Calculated properties

clean (10-10) surface of AlN, surface Al atom (bonded to 3 N, and to Cl of the adsorbate; 0.1 Å above the adsorbate-free surface's top heavy atom) beside reacted HCl (split into Cl (on Al) and H (on N)), 1.08 nm⁻² coverage / HSE06 ΔSCF on r2SCAN+rVV10 geometries (remark: its lab check passed, but had no case like this; other products may be lower) / Al 2p3/2 core-level shift with respect to the substrate line 0.83 eV
diamond cubic elemental silicon, Mn at an interstitial site, charge +2, spin 5/2, about Td symmetry, nucleus: Mn with 10 Si at 2.48 to 2.77 Å, part of the defect and with the most spin / HSE06 (remark: transition-metal guests' couplings missed their lab check; the orbital term is left out, and may be large) / isotropic hyperfine constant a of ⁵⁵Mn -92.4 MHz / axial hyperfine constant b(⁵⁵Mn) (A∥ = A<sub>iso</sub> + 2b) 0.00 MHz
sphalerite-type AlN with Zn and W occupying 25% and 8.33% of the cation sublattice, respectively, zero stress, one Al<sub>32</sub>Zn<sub>12</sub>W<sub>4</sub>N<sub>48</sub> special quasirandom structure (SQS) / r2SCAN (remark: not checked against measurements) / unit-cell edge length a 4.461 Å
bixbyite In2O3 in Ia-3, Nb on In's site, C2-symmetric In site, charge +2, no free-carrier scattering, 1e20 defects/cm³ / HSE06 (partly with r2SCAN force constants) + T-matrix and Boltzmann transport (remark: the same calculation in r2SCAN missed its lab check on dopants that give free carriers) / mode-averaged phonon scattering rate at 0.5 THz due solely to defect-induced mass disorder 0.00053 ns⁻¹ / mode-averaged phonon scattering rate at 1 THz due solely to defect-induced mass disorder 0.0085 ns⁻¹ / mode-averaged phonon scattering rate at 1.5 THz due solely to defect-induced mass disorder 0.044 ns⁻¹ / mode-averaged phonon scattering rate at 2 THz due solely to defect-induced mass disorder 0.15 ns⁻¹ / mode-averaged phonon scattering rate at 3 THz due solely to defect-induced mass disorder 1.1 ns⁻¹ / mode-averaged phonon scattering rate at 4 THz due solely to defect-induced mass disorder 4.6 ns⁻¹
gas-phase dissociative ionization e⁻ + SnCl(NMe2)2 → Sn(NMe2)2 + Cl⁺ + 2 e⁻ / r2SCAN-D4//ωB97X-D3(BJ) (remark: not checked against measurements) / thermochemical threshold E<sub>th</sub>(0 K) 15.57 eV
an isolated pair of neutral V and Au atoms, lowest electronic state found, spin-unrestricted / scalar-relativistic r2SCAN / net unpaired electron count at an internuclear distance of 2.2 Å 4
SiH<sub>4</sub> on unpassivated RuAl(110), coverage 1.00 per nm², reacted: split into SiH2 (on Ru) and 2 × H (on Ru), 2 Si-H bonds opened / r2SCAN+rVV10 (remark: this method missed its lab check) / reactive chemisorption energy, gas-phase reference (negative = exothermic) -3.26 eV
I2 adsorbed on NiSi(111) exposing both Ni and Si atoms / detailed balance with unit sticking on optB88-vdW//rev-vdW-DF2 (remark: the same calculation in rev-vdW-DF2 missed its lab check on binding energies; some starts fell apart, so it may be short-lived) / log10 of the desorption rate constant in s⁻¹ at 200 °C 5.2 / log10 of the desorption rate constant in s⁻¹ at 300 °C 6.9 / log10 of the desorption rate constant in s⁻¹ at 400 °C 8.0
wurtzite GaN in P63mc, F on N's site next to a vacancy of Ga, charge 0, C1 but nearly Cs symmetry, atom: the defect's F, with 3 Ga as neighbours / r2SCAN / largest principal self-force constant with all other atoms frozen 6.53 eV/Å² / intermediate principal value of the onsite force-constant tensor Φ<sub>ii</sub> (all other atoms clamped) 5.59 eV/Å² / lowest eigenvalue of the single-atom Hessian (all other atoms frozen) 3.79 eV/Å²
F⁻ + OsOF⁺ ion-pair channel of gas-phase OsOF<sub>2</sub> under electron impact / r2SCAN-D4//ωB97X-D3(BJ) (remark: not checked against measurements; a ground state's spin is unsure) / thermochemical threshold E<sub>th</sub>(0 K) 11.19 eV
CH3OH adsorbed on Ni(111) / optB88-vdW//rev-vdW-DF2 (remark: the same calculation in rev-vdW-DF2 missed its lab check) / adsorption energy, with more negative values meaning stronger binding -0.63 eV / formation energy E<sub>f</sub> with respect to gaseous CH<sub>4</sub>, H<sub>2</sub>O and H<sub>2</sub> 0.52 eV
TiH(NH)F(a) → TiH(NH)(a) + F(a) on TiN(100)-N/Ti / RPBE//rev-vdW-DF2 / E<sub>a</sub> from the adsorbed reactant 1.80 eV
a-In–Ga–Zn–O with cation ratio In:Ga:Zn = 3:1:1, O atom (bonded to 1 In and 2 Ga at 1.86 to 2.15 Å), non-defective cell, melt-quench realization 1 / HSE06 on r2SCAN geometries (remark: such values missed their lab check; a learned potential made the glass) / ¹⁷O quadrupolar coupling constant C_Q 6.29 MHz
CH<sub>2</sub>C(ads) on Mo<sub>3</sub>Si(110) with Si termination / rev-vdW-DF2 / net charge of the adsorbed species by Bader analysis -1.24 e / ΔΦ upon adsorption (1 adsorbate per 1.35 nm²) -0.05 eV / largest harmonic frequency of the adsorbed species 3057 cm^-1
F⁻ + Mo(NH<sub>2</sub>) dissociation channel of isolated MoF(NH<sub>2</sub>)⁻ / ωB97M-V//ωB97X-D3(BJ) (remark: not checked against measurements; a ground state's spin is unsure; a structure keeps a stray imaginary mode) / ΔE<sub>diss</sub>(0 K) 3.07 eV
Cu6 cluster adsorbed on monolayer MoSe<sub>2</sub>, most stable configuration found, no reaction with the surface / r2SCAN+rVV10 (remark: this method missed its lab check) / energy released per atom when isolated adatoms aggregate into the cluster (positive if exothermic) 1.00 eV / E_(N−1) + E<sub>1</sub> − E<sub>N</sub> (adsorbed clusters and isolated adatom) 1.89 eV / per-atom energy with the bulk metal as zero 1.52 eV / E<sub>bind</sub> per atom, free-atom reference (positive = stable) 2.62 eV / energy to split into supported clusters of 4 and 2 atoms 2.55 eV / energy to split into supported clusters of 3 and 3 atoms 2.68 eV
tetragonal (P42/nmc) HfO2 with Sc on 6.25% of the cation sites, compensating vacancies on 1.56% of the O sites and uncompensated vacancies on 1.56% of the O sites, stress-free, one quasi-random Hf30Sc2O62 cell / LDA (remark: the same calculation in r2SCAN+rVV10 missed its lab check; the tetragonal cell is distorted, and is tetragonal only on average) / energy referenced to the polar Pca21 structure 38.0 meV per formula unit
dinickel silicide in #62, Si interstitial / r2SCAN + dilute-defect thermodynamics (remark: not checked against measurements; a host atom left its site as it relaxed; may depend on the cell's size) / effective energy of formation of the defect at low temperature, stoichiometric crystal 4.39 eV
H-terminated Ge(100)-(2×1) with one H per dimer atom, reaction Ge-H* + WF6 → Ge-WF5* + HF (ligand exchange on a hydrogen-ended surface), 1.28 nm² surface cell / r2SCAN+rVV10 / TS distance between the H and F atoms that become bonded 1.20 Å / TS distance between the W and Ge atoms that become bonded 2.99 Å / TS bond length of the Ge–H bond that is cleaved 1.79 Å / TS bond length of the W–F bond that is cleaved 2.11 Å / lower-bound estimate of the transition structure's imaginary frequency 805 cm^-1
reaction Al(C2H5)2(Cp)* → Al(C2H5)(Cp)* + C2H5* on Al-terminated θ-CuAl2(001) / harmonic transition-state theory on optB88-vdW//rev-vdW-DF2 (remark: the same calculation in rev-vdW-DF2 missed its lab check on barriers; a bond is so stretched that an adsorbate may be little more than its pieces) / log10 of the reverse rate constant in s⁻¹ at 300 °C, per site at unit coverages 6.2
one adsorbed Ir atom on an Mo(110) substrate / PBEsol (remark: the same calculation in r2SCAN+rVV10 missed its lab check on barriers) / ΔE<sub>hop</sub>, easy direction 0.811 eV
zinc-blende boron monophosphide in #216, La on the B site, charge q = 0, with off-site relaxation of La / PBEsol (partly with r2SCAN force constants) + T-matrix and Boltzmann transport (remark: the same calculation in r2SCAN missed its lab check; from a small supercell, whose images affect the defect strongly; the force constants are rough) / defect concentration at which κ<sub>latt</sub>(300 K) is 10% below its defect-free value 6.8e+17 per cm³ / defect concentration at which κ<sub>latt</sub>(300 K) is 50% below its defect-free value 1.3e+19 per cm³
Fe/1H-TaS<sub>2</sub> free-standing monolayer with one S2 double vacancy, both S atoms of a column removed (one Fe atom) / rev-vdW-DF2 (remark: the same calculation in r2SCAN+rVV10 missed its lab check) / adsorption energy at the most stable site, relative to the isolated atom (positive = bound) 4.92 eV / ΔE<sub>TS</sub> for atom permeation, referenced to the gas-phase atom -3.17 eV / adsorption energy at the most stable site relative to bulk Fe, negative if more stable than the bulk 0.11 eV / saddle-point energy for Fe permeation through the sheet, relative to bulk Fe 1.87 eV / ΔE<sub>min</sub> (ref. adatom on pristine sheet) -0.59 eV / energy at the through-sheet saddle point with respect to an adatom on the defect-free sheet 1.16 eV
dried non-crystalline SiO<sub>2</sub> featuring exposed, strained Si sites and free OH groups at an areal density of 1.4 nm⁻², reaction GeCl4 → GeCl3* + Cl* (opening one of the surface's Si-O bonds), at a gas pressure of 10 Pa, in a 1.45 nm² simulation cell / transition-state theory on ωB97M-V//r2SCAN+rVV10 (remark: r2SCAN+rVV10 missed its lab check on sticking probabilities; one patch of a glass that a learned potential made; the slab has a lower form; with estimated vibrations) / log10 of the first-order rate constant for reaction of the adsorbed species, in s⁻¹, at 250 °C 6.2